Computed values

According to HSE06-D3(BJ) on r2SCAN+rVV10 geometries, a bilayer of WSSe (Se-W-S from the bottom) on WSSe (S-W-Se from the bottom) in AbA CbC stacking (sites lettered from the bottom, anions in capitals) (remark: not checked against measurements; sensitive to the layer spacing, which this method didn't relax) has a ΔE relative to AbA BaB stacking of 44.72 meV per unit cell.
At the DFT (LDA) level, a bilayer of WSSe (S-W-Se from the bottom) on MoSSe (S-Mo-Se from the bottom) in AbA AcA stacking (sites lettered from the bottom, anions in capitals, strained to a common lattice) (remark: not checked against measurements) shows a ΔE relative to AbA BaB stacking of 69.79 meV per unit cell, a perpendicular distance between facing atomic planes of neighbouring layers of 3.682 Å and a ΔV (top vacuum − bottom vacuum) of 1377.2 mV.
At the rev-vdW-DF2 level, a bilayer of MoSSe (S-Mo-Se from the bottom) in AbA AcA stacking (stacking order: bottom → top, anions: uppercase) (remark: not checked against measurements; sensitive to the choice of valence shells) shows a ΔE relative to AbA BaB stacking of 72.50 meV per unit cell and a perpendicular distance between facing atomic planes of neighbouring layers of 3.667 Å.
According to rev-vdW-DF2, a bilayer of H-MoSTe (Te-Mo-S from the bottom) on WSe2 in AbA AcA stacking (sites lettered from the bottom, anions in capitals, strained to a common lattice) (remark: not checked against measurements; sensitive to the choice of valence shells) has a ΔE relative to AbA BaB stacking of 79.99 meV per unit cell and a perpendicular distance between facing atomic planes of neighbouring layers of 3.931 Å.
According to optB86b-vdW, an antiparallel bilayer of MoSe2 in AbA AcA stacking (sites lettered from the bottom, anions in capitals) (remark: not checked against measurements; sensitive to the choice of valence shells) has a ΔE relative to AbA BaB stacking of 74.31 meV per unit cell and a perpendicular distance between facing atomic planes of neighbouring layers of 3.757 Å.
At the HSE06-D3(BJ) on r2SCAN+rVV10 geometries level, an antiparallel bilayer of MoS2 in AbA AcA stacking (stacking order: bottom → top, anions: uppercase) (remark: not checked against measurements; sensitive to the layer spacing, which this method didn't relax) shows a ΔE relative to AbA BaB stacking of 110.69 meV per unit cell.
At the r2SCAN+rVV10 level, a bilayer of WSSe (S-W-Se from the bottom) on WSe2 in AbA CbC stacking (sites lettered from the bottom, anions in capitals, strained to a common lattice) (remark: not checked against measurements) shows a ΔE relative to AbA BaB stacking of 18.14 meV per unit cell, a perpendicular distance between facing atomic planes of neighbouring layers of 3.255 Å, a ΔV (top vacuum − bottom vacuum) of 634.9 mV, a rigid-layer shear mode frequency of 11.3 1/cm, a LB mode frequency (rigid-layer approximation) of 24.2 1/cm and an areal density of electrons transferred from the bottom to the top layer of 2.24 ×10¹² cm⁻².
According to rev-vdW-DF2, a bilayer of MoSSe (Se-Mo-S from the bottom) on WSe2 midway between AbA BaB and AbA CbC stacking (stacking sequence read from the bottom up, capital letters denote anions, lattice-matched by strain) (remark: not checked against measurements; sensitive to the choice of valence shells) has a ΔE relative to AbA BaB stacking of 26.81 meV per unit cell and a perpendicular distance between facing atomic planes of neighbouring layers of 3.341 Å.
At the DFT (LDA) level, an antiparallel MoS2/WS2 van der Waals bilayer with stacking sequence AbA/CbC (bottom layer first) (stacking sequence read from the bottom up, capital letters denote anions, lattice-matched by strain) (remark: not checked against measurements) shows a ΔE relative to AbA BaB stacking of 27.56 meV per unit cell, a perpendicular distance between facing atomic planes of neighbouring layers of 3.039 Å, a ΔV (top vacuum − bottom vacuum) of 38.0 mV, a rigid-layer shear mode frequency of 14.7 1/cm and a LB mode frequency (rigid-layer approximation) of 28.2 1/cm.
At the r2SCAN+rVV10 level, an antiparallel bilayer of WSe2 with its upper layer shifted 7/12 of the cell's long diagonal from AbA AcA stacking (sites lettered from the bottom, anions in capitals, AbA BaB is at 1/3) (remark: not checked against measurements) shows a ΔE relative to AbA BaB stacking of 25.87 meV per unit cell and a perpendicular distance between facing atomic planes of neighbouring layers of 3.411 Å.
At the r2SCAN+rVV10 level, an antiparallel bilayer of MoSe2 on WSe2 with its upper layer shifted 5/6 of the cell's long diagonal from AbA AcA stacking (sites lettered from the bottom, anions in capitals, strained to a common lattice, AbA BaB is at 1/3) (remark: not checked against measurements) shows a ΔE relative to AbA BaB stacking of 50.76 meV per unit cell, a perpendicular distance between facing atomic planes of neighbouring layers of 3.623 Å and a ΔV (top vacuum − bottom vacuum) of -23.4 mV.
At the DFT (LDA) level, a bilayer of H-WSTe (S-W-Te from the bottom) on WSe2 in AbA AcA stacking (stacking sequence read from the bottom up, capital letters denote anions, lattice-matched by strain) (remark: not checked against measurements) shows a ΔE relative to AbA BaB stacking of 70.83 meV per unit cell, a perpendicular distance between facing atomic planes of neighbouring layers of 3.654 Å and a ΔV (top vacuum − bottom vacuum) of 1328.8 mV.